1. BiO₂(111̄)/ScAlN₂(100) [wurtzite (11-20)] heterojunction: r2SCAN+rVV10 with HSE06 band edges valence band offset ΔEv (positive if lower in ScAlN₂) -0.95 eV, conduction band offset ΔEc (positive if lower in ScAlN₂) -2.85 eV